DFT results

We ran r2SCAN+U shifted to the HSE06 gap on MnFe2F8 (space group I-42m, tetragonal) and found that its RI (long-wavelength limit) is 1.67, its high-frequency dielectric constant is 2.80, its refractive index n (λ = 589 nm) is 1.72, its optical birefringence (λ → ∞) is 0.032, its Δn at 589 nm is 0.039 and its Abbe number is 19.
When CrF4 (space group C2/c, monoclinic) is calculated with r2SCAN+U+rVV10, the m_h* (∥ a) is 22 m₀ and the hole effective mass along [010] is 36 m₀.
We ran r2SCAN+rVV10 on TlS3Br (space group P-1, triclinic) and found that its mean net atomic charge of Tl from Bader analysis is 0.66 e, its mean net atomic charge of S from Bader analysis is -0.01 e and its mean net atomic charge of Br from Bader analysis is -0.64 e.
We ran r²SCAN on Ca2ScPt7P3 (space group I-4m2) and found that its atomic volume is 17.0 Å³ per atom.
We ran r²SCAN on NbPd4In (space group C2/m, monoclinic) and found that its real part of the dielectric constant at a wavelength of 633 nm is 2.1 and its ε″(633 nm) is 25.
We ran r2SCAN+rVV10 on FrYbTe2 (space group R-3m) and found that its unscreened plasma frequency is 1.50 eV, its rms band velocity at the Fermi level is 1.73 ×10⁵ m/s, its ρ_0λ product is 54.9 ×10⁻¹⁶ Ω m², its lowest Drude plasma frequency is 0.34 eV, its maximum plasma energy ħω_p is 1.82 eV and its product of resistivity and electron mean free path along the most favourable axis is 38.3 ×10⁻¹⁶ Ω m².
We ran HSE on Ag2CdSnSe2S2 (space group Fmm2, orthorhombic) and found that its calculated energy band gap is 0.91 eV.
We ran r²SCAN on Pd3Cu2Au2 (space group C2/m, monoclinic) and found that its imaginary part of the interband dielectric function at 0.5 eV is 55, its imaginary part of the interband dielectric function at 0.75 eV is 46, its imaginary part of the interband dielectric function at 1 eV is 38, its imaginary part of the interband dielectric function at 1.25 eV is 29, its imaginary part of the interband dielectric function at 1.5 eV is 24 and its imaginary part of the interband dielectric function at 2 eV is 16.